Compound; Symmetry; Theory; Result
HfAgBa₂S₅; Cmc2₁, #36; r2SCAN+rVV10; density of states at the Fermi level with spin-orbit coupling 0.29 per eV per atom
In₃Te₄; P-43m, #215; r2SCAN+rVV10; "orbital-resolved DOS at EF for In 5s (eV⁻¹ per In atom) 0.42; orbital-resolved DOS at EF for In 5p (eV⁻¹ per In atom) 0.14; orbital-resolved DOS at EF for Te 5s (eV⁻¹ per Te atom) 0.052; orbital-resolved DOS at EF for Te 5p (eV⁻¹ per Te atom) 0.36"
Sr5Zn6; Cmmm; DFT (r2SCAN); "average volume of strontium atoms by Bader partitioning 24.0 Å³; average volume of zinc atoms by Bader partitioning 34.4 Å³"
Ti₃C₂N; Immm, #71; DFT (r2SCAN); "electric field gradient Vzz at C 0.14 ×10²¹ V/m²; electric field gradient asymmetry η at the carbon nucleus 0.14; electric field gradient Vzz at N -0.28 ×10²¹ V/m²; electric field gradient asymmetry η at the nitrogen nucleus 0.95; N quadrupolar coupling constant CQ (absolute value) 0.140 MHz; highest N NQR frequency 0.138 MHz"